Simulation summary

r²SCAN gives interstitial C in Dy2O3 (Ia-3) (remark: this charge state isn't settled) a dNN(C–O) at q = +4 of 1.29 angstrom, a dNN(C–O) at q = +3 of 1.36 angstrom, a dNN(C–O) at q = +2 of 1.31 angstrom and a dNN(C–O) at q = 0 of 1.31 angstrom.
GGA-PBEsol gives the band of the Mo-Si stretch of Si bonded to two Ge, Mo and Si (mixed with the motion of the slab's own bonds; one mode per cell) at the reacting site after the step Si-H* + MoO2Cl2 → Si-MoO2Cl* + HCl on hydrogen-terminated Si0.5Ge0.5(100) (2×1 reconstruction, one hydrogen atom at each end of every dimer) (lateral cell size 1.2 nm²) (remark: not checked against measurements; one random arrangement of the alloy; the product may have lower forms; less sure, as it couples to atoms that were held) an IR intensity per cell from the dynamic dipole normal to the surface of 0.6 km/mol.
ωB97M-V/SMD//B3LYP-D4 predicts that the second intermediate in Si–O bond cleavage of SiF3-OSi(OSiH3)3 (SiO2 cluster model) by H3PO4 in water (3 further explicit waters, etchant at 1 mol/L, associative path; at this point: adduct) has a Wiberg bond index (WBI) for the Si-O bond to the departing group of 0.40, a charge of the central Si in Knizia's intrinsic atomic orbital scheme of 2.05 e and an intrinsic atomic orbital (IAO) charge of the departing oxygen of -0.85 e.
ωB97M-V/SMD//B3LYP-D4 with 12 explicit outer waters predicts that aqueous C2H6NO⁻ (singlet; ligand, in any protonation state: ethanolamine) has an average summed intrinsic atomic orbital charge of the outer-sphere waters of -0.57 e.
HSE gives wz-GaN:Mg,Ta with 8.33% Mg and 4.17% Ta as percentages of all cation sites (unstressed, disorder represented by a single Ga42Mg4Ta2N48 quasirandom cell) (remark: not checked against measurements) an electromechanical coupling coefficient k_t² of 2.4 %.
detailed balance with unit sticking on rev-vdW-DF2 predicts that CH3CH(CH3)CH3 adsorbed on Al/Sc-terminated Al3Sc(111) (remark: this method missed its lab check on binding energies) has a common logarithm of the desorption rate coefficient k_des in s⁻¹ at 200 °C of 11.0, a common logarithm of the desorption rate coefficient k_des in s⁻¹ at 300 °C of 11.7 and a common logarithm of the desorption rate coefficient k_des in s⁻¹ at 400 °C of 12.1.
a collision-limit estimate on PBE0-D3(BJ) gives the gas-phase reaction [Cd(NEtMe)2]2 → 2 Cd(NEtMe)2 (remark: not checked against measurements) a log10 k∞ (s⁻¹), upper bound, 200 °C of 4.8, a log10 k∞ (s⁻¹), upper bound, 300 °C of 7.5 and a log10 k∞ (s⁻¹), upper bound, 400 °C of 9.4.
transition-state theory on PBEsol predicts that an isolated Cu atom adsorbed at the B-type ledge of Ru(0001) (triangular microfacet geometry) (remark: the same calculation in r2SCAN+rVV10 missed its lab check on barriers; the prefactor is assumed, and may be tenfold off) has a per-path rate constant for interlayer exchange down the step at 25 °C of 1.3e-08 s⁻¹, a per-path rate constant for interlayer exchange down the step at 100 °C of 0.00014 s⁻¹, a per-path rate constant for interlayer exchange down the step at 250 °C of 6.2 s⁻¹ and a per-path rate constant for interlayer exchange down the step at 400 °C of 2300 s⁻¹.
rev-vdW-DF2 gives the reaction CHNH2* → NH2* + CH* on Al/Co-terminated CoAl(110) a C-N separation at the saddle point for the dissociating bond of 2.12 angstrom, a magnitude of the imaginary frequency at the transition state in the rigid-slab approximation of 305 cm^-1, a net QTAIM charge on the adsorbate in the transition state of -1.11 e and a ΔE_ZPE‡ for the forward reaction of -0.12 eV.
r2SCAN+rVV10 predicts that the reaction Hf(py)* + 4 F* → Hf vacancy + HfF4(py)(g) (py = pyridine) at a top Hf atom (originally bonded to 6 F) on HfF4(100) (1.52 nm² cell) (remark: not checked against measurements) has a ΔE_des of the etch product of 4.37 eV.
transition-state theory with Eckart tunneling on r2SCAN-D4//ωB97X-D3(BJ) predicts that the vapor-phase conversion of MoOCl4 and SiH2Cl2 into MoH(O)Cl3 and SiHCl3 by exchange of ligands (remark: not checked against measurements) has a log10 k at 100 °C (high-pressure limit, k in cm³ molecule⁻¹ s⁻¹) of -25.5, a log10 k at 200 °C (high-pressure limit, k in cm³ molecule⁻¹ s⁻¹) of -23.3, a log10 k at 300 °C (high-pressure limit, k in cm³ molecule⁻¹ s⁻¹) of -21.8 and a log10 k at 400 °C (high-pressure limit, k in cm³ molecule⁻¹ s⁻¹) of -20.8.
DD-PBE0 on HSE06 geometries predicts that a nearest-neighbor O(C)–V(Si) pair in 3C-SiC (3C polytype, charge +1, spin 3/2, about C3v symmetry, nucleus: C with 3 Si at 1.84 to 1.85 Å, with the most spin, mean of 3 alike) (remark: a state with opposed spins is lower; not HSE06's ground state) has an isotropic ¹³C hyperfine coupling constant of 32.3 MHz, a ¹³C anisotropic hyperfine parameter b (A∥ = a + 2b) of 21.1 MHz and a spin density integrated over the atom's Voronoi cell of 0.752 electrons.